Computed values

Calculations on the (111) facet of cubic BaCl2 (Fm-3m) (8.4-Å-thick slab) with HSE06@PBE yield an IP of 8.08 eV.
With r2SCAN+rVV10, we obtain for the (100) facet of orthorhombic HInO2 (Pmn21) (13.3-Å-thick slab) an IP of 6.67 eV.
Calculations on the (11-20) facet of rhombohedral ordered Ga0.4Al0.6As0.8Sb0.2 (R3m) (6.2-Å-thick slab) with GGA-PBE yield an IP of 5.13 eV.
Calculations on the (100) facet of tetragonal ordered Hf0.5Ti0.5O2 (I-4m2) (7.8-Å-thick slab) with r²SCAN yield an IP of 7.13 eV.